First-principles data

Crystal; Symmetry; System; Method; Remark; Result; experiment
PbGe4S3Te2; I4mm; -; PBEsol; -; volume per atom 24.2 Å3/atom; -
ordered ScTa₀.₅Nb₀.₅O₄; #30; pressurized to 16 GPa; PBEsol; -; volume per atom 10.7 Å3/atom; -
Cs3SbF6; R3; -; r2SCAN; -; volume per atom 23.4 Å3/atom; -
CdPtSr₂; #160; -; rMS-RPBEl; doubtful: it includes the strain energy of another functional's geometry; enthalpy of formation -0.47 eV/atom; -
ordered LiMg₀.₅Cd₀.₅Bi; #115; -; HSE06; -; "theoretical lowest direct bandgap 0.321 eV; m_h* (harmonic average over directions) 0.058 m₀"; -
BeZnPb2As4; I-42m; -; PBEsol+D3; -; enthalpy of formation 0.00 eV/atom; -
orthorhombic perovskite potassium metaniobate; -; pressurized to 5 GPa; HSE06; -; "cell parameter a 3.929 Å; unit cell dimension b 5.625 Å; length of lattice vector c 5.643 Å; density 4.793 g/cm3; average nearest-neighbor distance 2.060 Å; smallest first-neighbour distance of niobium 1.869 Å"; "KNbO3 (distorted perovskite, Amm2) at ambient pressure: density = 4.62 g/cm³; KNbO3 (perovskite, Amm2): a = 4.007 Å (on the paper's own axes)"
Sr₂SiS₄; #11; -; r2SCAN; -; electron band mass 0.93 m₀; -
Bi₂HfBaO₈; #12; -; PBEsol; doubtful: two programs disagree under PBEsol; electron band mass 0.25 m₀; -
InTi₄N₂S; #187; under biaxial strain of -2.4% in the (112̄0) plane; HSEsol; -; "D(E) averaged from about 0.2 eV below to about 0.2 eV above E_F 0.368 states/eV per atom; ΔE vs. the undeformed cell 18.79 meV atom⁻¹; mean in-plane stress σ_∥ (positive = tensile) -10.19 GPa"; -
Hf3CoO; Cmcm; -; HISS; -; theoretical band-gap energy 0.00 eV; -
2H-TaLiS₂; -; -; HSE06@PBE; -; theoretical lowest direct bandgap 2.072 eV; -
LaInCuTeSe2; Pm; -; HSE06; -; theoretical band-gap energy 0.00 eV; -
Nb6AlPb; Pm-3; -; PET-OMAD-S (machine-learned potential); without LO-TO splitting; ω_max(Γ) 267 cm⁻¹; -
NiCu₃Ru₂W₂; #47; -; PBEsol; -; theoretical band-gap energy 0.00 eV; -
TaZnAgO₄; #82; -; PBEsol; -; volume per atom 16.2 Å3/atom; -